* a regular Si-Si bond near the interface of SiO2 on Si0.75Ge0.25(001) strained to Si, 1.6 Å into the Si0.75Ge0.25 from interface 1, total charge 0, reaction: Si-Si + H2S → Si-SH + H-Si: HISS (remark: one path at one site in one model; an end point may not be fully relaxed; the reactants have a lower arrangement; not checked against measurements) energy of the initial state with respect to the neutral site plus free H2S 0.95 eV